r2SCAN meta-GGA predicts that a neutral carbon vacancy in GeSiC (space group P-3m1) (simulation box of 24 atoms) (remark: doubtful: the result may have an error that comes from the set-up or the analysis) has an average displacement of first-nearest-neighbor atoms away from the defect site of 0.168 Å.
DFT (PBEsol) gives Nb4CrSi3 (space group I4/mcm) a cell parameter a of 9.844 Å, a unit-cell parameter c of 4.884 Å, a density of 7.128 g cm⁻³, an average nearest-neighbor distance ⟨dNN⟩ of 2.533 Å and a minimum interatomic distance of 2.442 Å.
optB88-vdW gives a sodium-on-rubidium substitution in Cs3RbBr4 (space group I4/mmm) (1/5 substitution) a calculated largest Eg near the Fermi energy of 4.011 eV and a calculated gap between the highest occupied and lowest unoccupied levels of 4.011 eV.
r2SCAN meta-GGA gives a manganese-on-silver substitution in AgCu2PS4 (space group Pmn2_1) (1/4 substitution) a M_tot per cell of 4 Bohr magnetons and a maximum atom-resolved spin moment of 3.956 Bohr magnetons.
r2SCAN meta-GGA predicts that a neutral mercury vacancy in BeHgGeSe4 (space group I-4) (supercell size: 35 atoms, reference: pure elements) has an E_f of 2.5 eV.
HSE06 hybrid DFT predicts that a neutral antimony antisite on the gallium site (site 3 of 3) in Ga6AsSb5 (space group C2) (supercell size: 36 atoms, reference: pure elements) (remark: doubtful: it includes the strain energy of another functional's geometry) has an E_f of 2.3 eV.
r2SCAN meta-GGA predicts that a neutral silver vacancy in RuAgCuO4 (space group Imma) (supercell size: 28 atoms, reference: pure elements) has an E_f of 1.1 eV.
HSE06 hybrid DFT gives a neutral sodium antisite on the mercury site in NaHgF3 (space group R3c) (simulation box of 40 atoms) a calculated largest Eg near the Fermi energy of 3.301 eV, a calculated gap between the highest occupied and lowest unoccupied levels of 0.000 eV, a M_tot per cell of 1 Bohr magnetons and a maximum atom-resolved spin moment of 0.079 Bohr magnetons.
DFT-LDA predicts that a titanium-on-indium substitution (site 8 of 8) in In8As5Sb3 (space group Pm) (1/16 substitution) (remark: doubtful: it includes the strain energy of another functional's geometry) has a substitutional energy of 0.5 eV.
HSE06 hybrid DFT gives a magnesium-on-tantalum substitution in tantalum diboride (space group P-3m1) (1/18 substitution) a near-Fermi-level density of states (DOS, window half-width ≈ 0.4 eV) of 0.258 states/eV per atom.
HSE06 hybrid DFT predicts that the (110) surface of NiTeO4 (space group Imma) (film thickness 8.5 Å) (remark: not the ground state) has a calculated energy band gap of 1.8 eV.
DFT (PBEsol) gives VAu3 (space group P4/nmm) a near-Fermi-level density of states (DOS, window half-width ≈ 0.2 eV) of 0.722 states/eV per atom, a Voigt–Reuss–Hill shear modulus of 34.15 GPa, an E_VRH of 96.28 GPa, a single-crystal elastic constant C11 of 192.3 GPa, a single-crystal elastic constant C12 of 176.6 GPa and a single-crystal elastic constant C13 of 168.1 GPa.
BEEF-vdW gives a lutetium-on-yttrium substitution (14-fold site) in Y5Ir3 (space group P6_3/mcm) (1/20 substitution) a near-Fermi-level density of states (DOS, window half-width ≈ 0.4 eV) of 0.717 states/eV per atom.
DFT (PBEsol) predicts that the (100) surface of LaSc2Al2 (space group P4/mbm) (film thickness 17.0 Å) has a work function φ of 3.9 eV.
r2SCAN meta-GGA gives Ag2FeSnSe4 (space group Pmn21) (remark: not the ground state) a maximum atom-resolved spin moment of 3.355 Bohr magnetons.
r2SCAN meta-GGA gives Ta substituting for Nb in Nb3Rh (space group Pm-3n) (1 in 24) a substitutional energy of -0.1 eV.
MS0 gives Ge substituting for O in zircon-type ScVO4 (space group I41/amd) (1 in 24) (remark: doubtful: it includes the strain energy of another functional's geometry) a substitutional energy of 6.8 eV.
DFT (PBEsol) gives Pb substituting for Ga in Sr5Ga2Al3Sn (space group P-6m2) (1 in 6) a near-Fermi-level density of states (DOS, window half-width ≈ 0.4 eV) of 0.362 states/eV per atom.
r2SCAN meta-GGA predicts that the (010) surface of Ta3Nb2VC6 (space group C2/m) (4.7 Å film) has an E_surf of 3.6 J m-2.
DFT (PBEsol) gives Zr2Ir2Al3Ga (space group Cm) a formation enthalpy of -0.8 eV/atom.
r2SCAN meta-GGA gives a platinum-on-aluminum substitution in Mn2CoAl (space group F-43m) (1/8 substitution) (remark: doubtful) a substitutional energy of 0.6 eV.
r²SCAN+D3(BJ) predicts that a neutral Ta vacancy (8-fold site) in MgTiTa2O8 (space group C2) (48-atom cell) has a M_tot per cell of 5 Bohr magnetons and a maximum atom-resolved spin moment of 0.733 Bohr magnetons.
r2SCAN meta-GGA gives the (100) surface of TiV3 (space group P4/nmm) (film thickness 8.9 Å) an E_surf of 2.3 J m-2.
DFT (PBEsol) predicts that the (010) surface of Y3RhNi (space group P2_1/m) (film thickness 3.9 Å) has an E_surf of 1.1 J m-2.
MS-PBEl gives a neutral boron vacancy in LuIr3B2 (space group P6/mmm) (simulation box of 36 atoms) a near-Fermi-level density of states (DOS, window half-width ≈ 0.4 eV) of 0.350 states/eV per atom.
mBEEF gives the (100) surface of PdNiP (space group P4/nmm) (14.3 Å film) (remark: doubtful: it includes the strain energy of another functional's geometry) an E_surf of 0.7 J m-2.
DFT (PBEsol) predicts that the (11-20) surface of Y2CuAl3 (space group P3m1) (film thickness 4.4 Å) has an E_surf of 1.4 J m-2.
DFT-LDA predicts that the (010) surface of Cd3Se2Te (space group Imm2) (film thickness 13.2 Å) has an E_vac − E_CBM of 4.6 eV.
PET-MAD-S 1.6 (machine-learned potential) predicts that a lead-on-antimony substitution in CdSb2 (space group P-3m1) (1/18 substitution) has a substitutional energy of -0.1 eV.
DFT (PBEsol) gives Fe2ZnAl (space group I-4m2) a near-Fermi-level density of states (DOS, window half-width ≈ 0.2 eV) of 0.731 states/eV per atom, an avg. Fermi velocity vF of 3.416 10⁵ m/s, a spin polarisation of the electronic states near the Fermi level of -38.22 %, a single-crystal elastic constant C11 of 159.6 GPa, a single-crystal elastic constant C12 of 170.9 GPa and a single-crystal elastic constant C13 of 134.5 GPa.
r2SCAN meta-GGA predicts that the (11-20) surface of La2RhAs2 (space group P6_3/mmc) (film thickness 8.5 Å) has an E_surf of 1.2 J m-2.
HLE16 gives InAlGa2P2Sb2 (space group P1) an electron band mass of 0.08 mₑ.